DFT results

At the PBEsol level, HfCr3Ge2 (P6_3/mmc, no. 194) (remark: doubtful) shows a density of states within about 0.4 eV of the Fermi level of 0.656 states/eV per atom, a spin polarisation near the Fermi level of -54.57 % and a largest spin moment on one atom of 1.492 μB.